Calculated properties

DFT-PBEsol predicts that InAl3P4 (Amm2) (+2% biaxial strain in the (100) plane) (remark: without LO-TO splitting) has a top optical phonon of 410 cm-1.
PET-OMat-S (machine-learned potential) gives Sc<sub>2</sub>GaZn (Fm-3m, no. 225) a volume of 18.8 Å³/atom.
PET-OMat-S (machine-learned potential) predicts that Ni<sub>2</sub>AuCuSn<sub>4</sub> (P-3m1, no. 164) (remark: without LO-TO splitting) has a top optical phonon of 240 cm-1.
DFT-PBEsol predicts that Ni<sub>5</sub>In<sub>3</sub> (Cmmm, no. 65) (-0.8% biaxial strain in the (010) plane) has a volume of 13.6 Å³/atom.
DFT-PBEsol predicts that HgS (mercury(II) sulfide) (I-4m2, no. 119) has a bulk modulus of 60 GPa. Experiment gives HgS (α (cinnabar), P3121) a bulk modulus of 19.4 GPa (298 K).
DFT (LDA) predicts that Li3TaSe4 (I-42m) has an elastic constant C33 of 37.23 GPa, an elastic constant C44 of 7.59 GPa, a Poisson's ratio (Hill average) of 0.380, a longitudinal speed of sound in a polycrystal of 2.924 km/s, a transverse speed of sound in a polycrystal of 1.287 km/s and an elastic Debye temperature of 150.9 K.
DFT-r2SCAN predicts that Ti3SiB (Cmcm) has a density of 4.278 g/cm³, a mean distance to the nearest neighbour of 2.276 Å, a lattice constant c of 8.426 Å and a mean distance from the B site to its 6 nearest neighbours of 2.198 Å.
vdW-DF2 gives MnRh<sub>2</sub>In<sub>4</sub> (P4/mmm, no. 123) (remark: doubtful: it includes the strain energy of another functional's geometry) an energy of formation of 0.04 eV/atom.